Simulation summary

* CsCdVCl6 in P312, trigonal, Cl(i)^{0}, 27-atom supercell, elemental reference states: r2SCAN+D3(BJ) (remark: doubtful: the cells may be in different spin or electronic states, so their differences needn't come from the stated change) ΔEf -0.71 eV
* V3Au2 in I4/mmm, tetragonal, neutral vanadium antisite on the Au site, 25-atom simulation cell, Au-rich chemical potentials: vdW-DF-C09 (remark: doubtful: it includes the strain energy of another functional's geometry) ΔEf 1.06 eV